DFT results

When a neutral vacancy on the phosphorus sublattice (site 3 of 7) in Al2 Ga5 P7 (space group R3m) (periodic cell with 42 atoms) is calculated with LDA (remark: doubtful), the total magnetic moment per cell is 0.002 μB and the largest local magnetic moment (spin contribution) is 0.000 μB. When a neutral vacancy on the bromine sublattice in a sheet of Br6 Cd1 Mn2 (periodic cell with 36 atoms) is calculated with PBEsol, the total magnetic moment per cell is 39 μB and the largest local magnetic moment (spin contribution) is 4.440 μB. We ran r2SCAN on bismuth at the tellurium position in Cs1 La1 Te2 (space group R-3m) (site fraction 1/14) and found that its total magnetic moment per cell is 1 μB and its largest local magnetic moment (spin contribution) is 0.486 μB. When W substituting for Si (site 4 of 5) in 15R-SiC (space group R3m) (1 in 35) is calculated with r²SCAN+D3(BJ), the total magnetic moment per cell is 2 μB and the largest local magnetic moment (spin contribution) is 0.893 μB. We ran PBEsol on bismuth at the sulfur position (5-fold site) in barium trisulfide (space group Aea2) (site fraction 1/24) and found that its total magnetic moment per cell is 0.928 μB and its largest local magnetic moment (spin contribution) is 0.170 μB. When rhenium at the magnesium position in CaTi2O4-type magnesium aluminum oxide (site fraction 1/6) is calculated with SCAN+rVV10, the total magnetic moment per cell is 0.999 μB and the largest local magnetic moment (spin contribution) is 0.837 μB. When a neutral interstitial fluorine atom in As2 Ga4 In3 P5 (space group Cm) (periodic cell with 42 atoms) is calculated with LDA (remark: doubtful), the total magnetic moment per cell is 0.001 μB and the largest local magnetic moment (spin contribution) is 0.000 μB. When Ag substituting for Mn (next to 4 Co and 4 Mn) in Mn2CoAl (space group F-43m) (1 in 16) is calculated with HSE06 (remark: doubtful: the run may have ended in a false, metastable or unconverged electronic or spin state), the total magnetic moment per cell is 64 μB and the largest local magnetic moment (spin contribution) is 3.813 μB. When tellurium at the bromine position (site 1 of 2) in Au1 Br3 Cs4 (space group Cmmm) (site fraction 1/12) is calculated with r2SCAN, the total magnetic moment per cell is 1 μB. We ran PBEsol on Cl substituting for O (5-fold site) in RbLiCrO4 (space group P31c) (1 in 24) and found that its total magnetic moment per cell is 1 μB and its largest local magnetic moment (spin contribution) is 0.679 μB. When a neutral vacancy on the indium sublattice (site 2 of 2) in Ga1 In2 N3 (space group P31m) (periodic cell with 36 atoms) is calculated with PBEsol+D3 (remark: doubtful: the moment doesn't fit the electron count, so bands are partly filled on this k-mesh), the total magnetic moment per cell is 2.861 μB and the largest local magnetic moment (spin contribution) is 0.234 μB. We ran PBEsol+SOC on a neutral vacancy on the fluorine sublattice in potassium tetrafluorobromate(III) (space group I4/mcm) (periodic cell with 24 atoms) and found that its total magnetic moment per cell is 0.992 μB, its largest local magnetic moment (spin contribution) is 0.409 μB and its maximum on-site orbital magnetic moment (absolute value) is 0.017 μB. We ran PBEsol+SOC on gallium at the iron position (site 1 of 2) in Cs7 F15 Fe4 (space group P2_1/c) (site fraction 1/8) and found that its total magnetic moment per cell is 26.98 μB, its largest local magnetic moment (spin contribution) is 3.591 μB and its maximum on-site orbital magnetic moment (absolute value) is 0.133 μB. We ran HLE17 on a neutral vacancy on the rhenium sublattice in Cl5 F1 Rb2 Re1 (space group I4mm) (periodic cell with 36 atoms) and found that its total magnetic moment per cell is 5 μB and its largest local magnetic moment (spin contribution) is 1.978 μB. When Sr substituting for Rb in Rb2CoS2 (space group Ibam) (1 in 12) is calculated with LDA (remark: not the ground state), the total magnetic moment per cell is 17 μB and the largest local magnetic moment (spin contribution) is 2.250 μB. When a neutral vacancy on the arsenic sublattice (site 6 of 6) in As6 Ga4 In3 P1 (space group R3m) (periodic cell with 42 atoms) is calculated with PBEsol (remark: doubtful: it relaxed to a cell whose proportions differ from the given one's by over 8%), the total magnetic moment per cell is 0.750 μB and the largest local magnetic moment (spin contribution) is 0.066 μB. When a neutral vacancy on the selenium sublattice (site 3 of 3) in Ag2 Fe1 Ge1 Se4 (space group Pmn2_1) (periodic cell with 32 atoms) is calculated with TM, the total magnetic moment per cell is 0.000 μB and the largest local magnetic moment (spin contribution) is 3.171 μB. When a neutral magnesium interstitial in Bi1 In1 Mg1 (space group F-43m) (periodic cell with 24 atoms) is calculated with PBEsol (remark: doubtful), the total magnetic moment per cell is 0.265 μB and the largest local magnetic moment (spin contribution) is 0.009 μB. When Bi substituting for Se in Zn3S2Se (space group P3m1) (1 in 4) is calculated with r2SCAN (remark: doubtful: the moment doesn't fit the electron count, so bands are partly filled on this k-mesh), the total magnetic moment per cell is 0.776 μB and the largest local magnetic moment (spin contribution) is 0.247 μB. We ran PBEsol on chlorine at the oxygen position (site 1 of 6) in Cd1 Hg2 O6 Se1 (space group P-1) (site fraction 1/24) and found that its total magnetic moment per cell is 1 μB and its largest local magnetic moment (spin contribution) is 0.202 μB. We ran PBEsol on a neutral zinc-on-gallium antisite in Al1 Ga1 N4 Zn3 (space group Cc) (periodic cell with 36 atoms) (remark: doubtful: the moment doesn't fit the electron count, so bands are partly filled on this k-mesh) and found that its total magnetic moment per cell is 0.773 μB and its largest local magnetic moment (spin contribution) is 0.177 μB. When Sn substituting for V in MgCo2V2O8 (space group C2/m) (1 in 4) is calculated with PBEsol+U, the total magnetic moment per cell is 13 μB and the largest local magnetic moment (spin contribution) is 2.861 μB. When a neutral oxygen interstitial in O6 Ta1 Ti1 V1 (space group P4_2nm) (periodic cell with 36 atoms) is calculated with SCAN+rVV10, the total magnetic moment per cell is 6 μB and the largest local magnetic moment (spin contribution) is 1.410 μB. We ran MGGAC on gold at the magnesium position (site 2 of 3) in Mg3 Mo1 O6 (space group R3) (4.76% Au substitution) and found that its total magnetic moment per cell is 0.999 μB and its largest local magnetic moment (spin contribution) is 0.527 μB. When chlorine at the oxygen position (site 1 of 3) in trivanadium heptoxide (space group Pmmn) (site fraction 1/28) is calculated with HLE16, the total magnetic moment per cell is 4.995 μB and the largest local magnetic moment (spin contribution) is 1.916 μB. When a neutral calcium-on-lutetium antisite in Ca1 Lu2 O4 (space group Fd-3m) (periodic cell with 28 atoms) is calculated with HLE17, the total magnetic moment per cell is 1 μB and the largest local magnetic moment (spin contribution) is 0.117 μB. We ran PBEsol+SOC on a neutral Ga vacancy (site 2 of 2) in InGa3Al2N6 (space group P2) (24-atom cell) and found that its total magnetic moment per cell is 3 μB, its largest local magnetic moment (spin contribution) is 0.474 μB and its maximum on-site orbital magnetic moment (absolute value) is 0.001 μB. When a neutral interstitial lithium atom in Cl6 Ge1 Tl1 V1 (space group P312) (periodic cell with 27 atoms) is calculated with LC-ωPBE, the total magnetic moment per cell is 7 μB. We ran r²SCAN+D4 on As1 Cd6 S2 Se5 Zn2 (space group P3m1) (far configuration) (remark: doubtful: the moment doesn't fit the electron count, so bands are partly filled on this k-mesh) and found that its total magnetic moment per cell is 1.556 μB and its largest local magnetic moment (spin contribution) is 0.281 μB. When indium at the nickel position in L10 NiFe (space group P4/mmm) (site fraction 1/16) is calculated with PBEsol (remark: doubtful), the total magnetic moment per cell is 49.74 μB. We ran PBEsol on sodium at the magnesium position in As3 Mg2 P1 Si2 (space group C2) (site fraction 1/8) and found that its total magnetic moment per cell is 1 μB and its largest local magnetic moment (spin contribution) is 0.205 μB. We ran r²SCAN+D3(BJ) on phosphorus at the selenium position (site 3 of 4) in Mo3 Se8 W1 (space group P-6m2) (12.5% P substitution) (remark: doubtful) and found that its total magnetic moment per cell is 0.205 μB and its largest local magnetic moment (spin contribution) is 0.067 μB.